[r²SCAN] CuScY (Pnma): d_NN(Sc–Cu) = 2.59 angstrom, d_NN(Y–Cu) = 2.78 angstrom